Calculated properties

Task: estimate the r2SCAN result for CaAgZn4 [F-43m].
Answer: lightness (L*) 87, a* 2, color parameter b* 3 and chroma C* 3

Task: estimate the r²SCAN+rVV10 shifted to the HSE06 gap result for monoclinic CsLiZn2Cl6 [C2/c].
Answer: direct absorption onset at α = 1 μm⁻¹ 5.69 eV, calculated onset–gap separation (E_onset − E_gap) 0.08 eV, direct absorption onset at α = 10 μm⁻¹ 6.49 eV, 589 nm absorption coefficient due to k-conserving transitions 0.00 per μm and theoretical maximum power conversion efficiency of a 0.5 μm thick solar cell from direct absorption 0.0 %

Task: estimate the r2SCAN result for tetragonal Nb4SiSb2 [I4/mcm] (remark: metallic, and in good metals electrons carry most of the heat).
Answer: ratio of bulk modulus to shear modulus 1.60, speed of sound (longitudinal) 5.49 km s⁻¹, sound velocity v_T (shear mode) 3.20 km s⁻¹, Debye-averaged speed of sound 3.55 km s⁻¹, θ_Debye 395 K and κ_ph,min 0.92 W m-1 K-1

Task: estimate the r2SCAN result for orthorhombic La4Pd3Pt [Pmm2].
Answer: mean atomic volume 26 A^3/atom

Task: estimate the r2SCAN result for tetragonal LaCo2Sn2 [P4/nmm].
Answer: mean atomic volume 21 A^3/atom

Task: estimate the HSE06 result for tetragonal RbKAl2Si2 [P4mm].
Answer: calculated band gap 0.0 eV

Q: What does r²SCAN+rVV10 give for orthorhombic Cs2Sn2ICl5 [Amm2]?
A: The mean atomic volume is 36 A^3/atom.

Q: What does r2SCAN give for Pu2O3 [Ia-3]?
A: The CBM effective mass is 4.30 mₑ.